formula  symmetry  system  functional  DOS within ~0.4 eV of E_F [states/eV per atom]
InSn intermetallic  P4/nmm, no. 129  (4+4) SL  hybrid DFT (HSE06)  0.441